Computed values

Crystal, Case, Theory, Remark, Result
Si–O bond cleavage by H3PO4 in the low-k organosilicate cluster model Si(CH3)F2-OSiH3 in aqueous solution, "microsolvated by 3 extra waters, 1 mol/L etchant, associative route", ωB97M-V/SMD//B3LYP-D4, this method missed its lab check; the change with temperature is unreliable, Gibbs free energy barrier at 80 °C (largest rise from the reactants or any preceding minimum) 80.8 kJ/mol; log10 of the Eyring rate constant per bond (s⁻¹) at 80 °C and 1 M etchant 0.9; Gibbs free energy barrier at 160 °C (largest rise from the reactants or any preceding minimum) 98.7 kJ/mol; log10 of the Eyring rate constant per bond (s⁻¹) at 160 °C and 1 M etchant 1.0
"HF2⁻(aq) cleavage of the Si-B linkage in SiF3-BH3⁻, a cluster representing boron-doped silicon", "microsolvated by 3 extra waters, 1 mol/L etchant, associative route", ωB97M-V/SMD//B3LYP-D4, this method missed its lab check; the change with temperature is unreliable; continuum solvation is poor at so high a charge, Gibbs free energy barrier at 80 °C (largest rise from the reactants or any preceding minimum) 116.6 kJ/mol; log10 of the Eyring rate constant per bond (s⁻¹) at 80 °C and 1 M etchant -4.4
aqueous cleavage of the Si-C bond of SiF3-CH2SiH3 (a cluster model of SiC or SiCO) by F⁻ with NH4⁺, "3 additional explicit water molecules, 1 M preassociated etchant, associative pathway", ωB97M-V/SMD//B3LYP-D4, this method missed its lab check; the change with temperature is unreliable, "Gibbs free energy barrier at 80 °C (largest rise from the reactants or any preceding minimum, including off-path minima) 123.7 kJ/mol; common logarithm of the transition-state theory (TST) rate per bond per second with 1 molar pre-associated etchant at 80 °C -5.4"
the aqueous oxidation of the Si-Si bond of SiH(SiH3)F-SiH3 (a cluster model of silicon) by H2O2 with F⁻, "3 further explicit waters, etchant at 1 mol/L, its parts already together, multistep oxidation", ωB97M-V/SMD//B3LYP-D4, this method missed its lab check; the change with temperature is unreliable, "Gibbs free energy barrier at 80 °C (largest rise from the reactants or any preceding minimum, including off-path minima) 58.7 kJ/mol; common logarithm of the transition-state theory (TST) rate per bond per second with 1 molar pre-associated etchant at 80 °C 4.2"